First-principles data

## densified amorphous SiO2 network, one CO2 molecule, at one cell's lowest site, centred 2.53 Å from the nearest atom of the undisturbed glass, closest contact C to O 2.66 Å
PBE0-D3(BJ) on r²SCAN+rVV10 geometries results
remark: not checked against measurements; the glass is a bond-switching model
solution energy E_sol (gas-phase reference, negative = bound): -0.08 eV

## surface reaction SiH2I2_ads → SiHI2_ads + H_ads on CoSi(100), Co/Si termination
optB88-vdW//rev-vdW-DF2 results
remark: the same calculation in rev-vdW-DF2 missed its lab check; it probably has a faster way to split; an earlier saddle may be higher
energy of the activated complex relative to the reactant in the gas phase: -1.84 eV

## reaction CHClI2(g) → CHI2(g) + Cl(g)
PBE0-D3(BJ)//ωB97X-D3(BJ) results
remark: not checked against measurements
bond dissociation energy D_0: 3.05 eV

## Ti2AlN (P63/mmc), Si_i migration
HSE06 on r²SCAN geometries results
remark: not checked against measurements; a hybrid on so coarse a k-mesh is unreliable in a metal
migration energy in the (001) plane: 0.41 eV

## gaseous BiCl3, name: bismuth trichloride
binary-encounter-Bethe (BEB) theory on Hartree-Fock orbitals with an ωB97M-V threshold results
remark: not checked against measurements
12 eV total electron ionisation (EI) cross-section: 0.153 Å²
15 eV total electron ionisation (EI) cross-section: 1.76 Å²
20 eV total electron ionisation (EI) cross-section: 5.25 Å²
30 eV total electron ionisation (EI) cross-section: 9.57 Å²
50 eV total electron ionisation (EI) cross-section: 12.8 Å²
70 eV total electron ionisation (EI) cross-section: 13.3 Å²

## RhAl (Pm-3m), C bound to the Rh vacancy, C next to 4 Al and 1 Rh
RPBE on rescaled r²SCAN geometries results
remark: not checked against measurements
binding energy of interstitial carbon to the vacancy excluding ZPE (positive for attraction): 1.15 eV
Eb(C–vacancy) for interstitial C (positive = bound, incl. r²SCAN ZPE): 1.16 eV

## aqueous Si(OH)3-OSiH3 + H2PO4⁻ reaction (Si–O cleavage, SiO2 cluster model), 3 further explicit waters, etchant at 1 mol/L, associative path
PBE0-D3(BJ)/SMD//B3LYP-D4 results
remark: this method missed its lab check
ΔG‡ at 25 °C (maximum rise in G from the reactants or any prior minimum): 65.4 kJ mol⁻¹
lg(k/s⁻¹) per bond from Eyring theory at 25 °C and c(etchant) = 1 mol/L: 1.3

## Mn at the (10-11)[1-210] symmetric tilt grain boundary in hcp Ru, substituting for Ru, 2.53 solute atoms per nm²
PBEsol results
remark: the functionals differ on the solute's moment
moment on the Mn solute atom: 1.42 μ_B

## the gas-phase reaction Al(CH3CH2CH2CH2)(CH3)2 → Al(CH3)2 + CH3CH2CH2CH2
a collision-limit estimate on CCSD(T)//PBE0-D3(BJ) with Lindemann falloff results
remark: not checked against measurements
log10(k_max / s⁻¹) at 300 °C in 100 Pa N2, with k_max an upper bound on the rate constant: -10.0

## a-InGaZnO (In:Ga:Zn = 2:2:1), O atom (bonded to 3 In and 1 Ga; 3.71 Å from the defect) at interstitial H (charge +1; as a hydroxyl; nearest metals Zn at 2.4 Å, Zn at 2.4 Å, In at 2.7 Å, In at 3.4 Å and Ga at 3.5 Å)
HSE06 on r²SCAN geometries results
remark: such values missed their lab check; a learned potential made the glass
¹⁷O C_Q: 1.29 MHz

## gas-phase reaction Ga(EtCp) → Ga + EtCp
a collision-limit estimate on PBE0-D3(BJ) results
remark: not checked against measurements
upper-limit estimate of log10(k∞ / s⁻¹) at T = 200 °C: -20.1
upper-limit estimate of log10(k∞ / s⁻¹) at T = 300 °C: -13.6
upper-limit estimate of log10(k∞ / s⁻¹) at T = 400 °C: -9.0

## otherwise clean Si(001)-2×1 with rebonded SB steps, reaction CH3* + H* → CH4(g) (recombinative desorption) at two neighbouring rebonded atoms at a step's foot (Si-CH3 and Ge-H), 4.73 nm² cell
r²SCAN+rVV10 results
remark: this method missed its lab check on barriers; its electronic state is in doubt; other bonds change too; the steps were kept buckled, though a level form with spins is lower in some methods
backward barrier from the adsorbed products: 1.21 eV

## reaction between adsorbed CpTiCl3 and adsorbed AlCl2 to form adsorbed CpTiCl2 and AlCl3 on γ-TiAl(110) with Al termination
harmonic transition-state theory on r²SCAN+rVV10//rev-vdW-DF2 results
remark: the same calculation in rev-vdW-DF2 missed its lab check on barriers; the energy of spin polarization is rev-vdW-DF2's; the program warned about an electronic state; the saddle is only one stage's, and another may be higher; a lower minimum lies just before the saddle; DFT didn't follow the whole path; the slab's lower magnetic state isn't used
log10 of the forward reaction rate per site in s⁻¹ at unit coverages and 200 °C: 10.7
log10 of the forward reaction rate per site in s⁻¹ at unit coverages and 300 °C: 11.0
log10 of the forward reaction rate per site in s⁻¹ at unit coverages and 400 °C: 11.1

## surface reaction CH3F* → CH3* + F* on the Si-terminated PtSi(011) surface (axes b < a < c)
r²SCAN+rVV10//rev-vdW-DF2 results
remark: the same calculation in rev-vdW-DF2 missed its lab check
forward activation barrier from the adsorbed reactant: 0.24 eV
energy of the activated complex relative to the reactant in the gas phase: 0.00 eV

## gas-phase reaction S(OEt)2 → S(OH)(OEt) + C2H4
ωB97M-V//PBE0-D3(BJ) in PySCF results
remark: not checked against measurements
enthalpy of reaction at 298 K: 71.6 kJ mol⁻¹

## dissociation of Al(Me-amd)I* into AlI* and Me-amd* on Al/Sc-terminated Al3Sc(111), Me-amd: N,N'-dimethylacetamidinate
rev-vdW-DF2 results
remark: this method missed its lab check; DFT didn't follow the whole path
forward activation barrier from the adsorbed reactant: 0.49 eV

## gas-phase electron-impact dissociative ionization e + CrOCl3 → CrOCl2⁺ + Cl + 2e
r²SCAN-D4//ωB97X-D3(BJ) results
remark: not checked against measurements
0 K thermochemical threshold energy: 12.77 eV

## a-Si3N4 with coverages of 4.3 nm⁻² for F and 4.3 nm⁻² for NH, etch step (*N)SiF3 + HF(g) → *NH + SiF4(g) (HF breaking the last Si-N back bond; once the site has reacted with 2 HF), at the Si that starts bonded to F at 1.57, F at 1.58, F at 1.58 and N at 1.67 Å, whose 1.67 Å bond breaks, 1.16 nm² cell
RPBE//r²SCAN+rVV10 results
remark: r2SCAN+rVV10 missed its lab check on barriers; its edge-sharing tetrahedra may be unusually reactive; one patch of a glass that a learned potential made; one site of one small amorphous model; the surface is metastable, as it has a lower form
activation energy from the adsorbed state: 1.09 eV
E(TS) − E(separated reactants): 1.00 eV
backward barrier from the surface-bound products: 1.65 eV

## a-InGaZnO (In:Ga:Zn = 5:1:3), In atom (bonded to 6 O at 2.04 to 2.41 Å) (the higher in coupling of 2 such), defect-free, quenched sample 4
r²SCAN results
remark: such values missed their lab check, which had only other elements; a learned potential made the glass
¹¹⁵In quadrupolar coupling constant C_Q: 192 MHz
EFG tensor asymmetry: 0.83

## antiperovskite Y3InC, r2SCAN structure
HSE06 + Boltzmann transport with a constant relaxation time results
remark: the same calculation in r2SCAN missed its lab check on Hall coefficients for a constant mean free path; its Fermi surface is small, so slight doping could change this greatly
ordinary Hall coefficient R0 in the weak-field limit at 295 K (negative for electron-like carriers): -198 ×10⁻¹⁰ m³/C

## a-InGaZnO (In:Ga:Zn = 2:1:1), O atom (bonded to 3 In and 1 Ga; 3.04 Å from the defect) at an O vacancy holding one H (charge +1; as H on metal; the missing O was bonded to 1 In, 1 Ga and 2 Zn; nearest metals In at 1.9 Å, Zn at 2.0 Å, Zn at 2.1 Å, Ga at 2.2 Å and Ga at 3.6 Å)
HSE06 on r²SCAN geometries results
remark: such values missed their lab check; a learned potential made the glass
¹⁷O C_Q: -3.05 MHz

## thermal Ir ALD process (precursor: 1-ethylcyclopentadienyl-1,3-cyclohexadieneiridium(I), reactants: O2 then NH3, substrate: Ir(111)), doses: 10 Pa for 2 s then 100 Pa for 10 s then 100 Pa for 10 s, with 5 s purges, chd: 1,3-cyclohexadiene
a mean-field microkinetic model on optB88-vdW//rev-vdW-DF2 (worse than guessing on published processes) results
remark: this model missed its lab check; the model has no sink for the precursor's carbon, so any that stays limits growth; no growth of Ir, with solid C favoured; that may be false, as this functional puts deposition too far uphill
net growth per cycle of iridium at a deposition temperature of 100 °C: 0.00 atoms/nm²

## gaseous SeMe(vinyl), name: methyl(vinyl)selenium
ωB97M-V//ωB97X-D3(BJ) results
Se 4p contribution to the hole orbital after ionisation without geometry relaxation: 72 %
C 2p contribution to the hole orbital after ionisation without geometry relaxation: 25 %
root-mean-square radius of the orbital emptied on vertical ionisation: 1.8 Å

## bare W(110) surface, I atom (bonded to 3 W of the surface; one of 2 alike) of reacted SiH2I2 (split into SiH2 (on W) and 2 × I (on W)), coverage 0.88 per nm²
RPBE ΔSCF on r²SCAN+rVV10 geometries results
remark: not checked against measurements; other products may be lower
chemical shift of the iodine 3d5/2 binding energy relative to iodine bonded to silicon in SiH2I2 vapour, corrected by adding the work function of the adsorbate-free surface: -1.52 eV